First-principles data

crystal, space group, case, theory, remark, result
γ-magnesium orthogermanate, -, under 2.5 GPa, WC, doubtful, hole effective mass (harmonic mean over directions) 0.880 m_0
Ti-Mo-Al compound TiMo₄Al, "C2/m, #12", -, r²SCAN, -, a 9.824 Å; b-axis length 3.173 Å; c-axis lattice parameter 6.317 Å; mass density 8.123 g/cm³; average nearest-neighbor distance 2.654 Å; conventional-cell β 107.8 °
copper aluminum telluride, "I-42d, #122", "uniaxially strained by -2.25% along [001], zero transverse strain", r²SCAN, -, m_e* 0.43 m_0
Al₅N₃PSb, "R3m, #160", lattice fixed to that of Al₅N₃PAs, PBEsol, -, theoretical energy band gap 0.0 eV